DFT results

## Cu3 Hf2 Ni4 in #12, (100) surface plane, spin-paired calculation
DFT (r2SCAN) results
work function Φ: 4.10 eV